bismuth (Bi) (Im-3m, cubic) / WC / DOS near EF (about ±0.4 eV) 0.645 states/eV per atom
intermetallic CaCd (R-3m, rhombohedral) / DFT (r2SCAN) / DOS near EF (about ±0.4 eV) 0.579 states/eV per atom